Calculated properties

At the HSE06 level, AgNi₅Se₈ (silver nickel selenide) in I4̄m2 shows an electronic density of states near the Fermi level (within about 0.4 eV) of 0.472 states/eV per atom.
According to rSCAN, manganese aluminum (MnAl) in Pm3̄m has an electronic density of states near the Fermi level (within about 0.4 eV) of 0.514 states/eV per atom, a spin polarization ratio near the Fermi energy of -40.48 % and a largest local magnetic moment (spin contribution) of 3.300 μ_B. Experiment gives MnAl (τ, P4/mmm) an ordered moment of 1.94 μB (for Mn).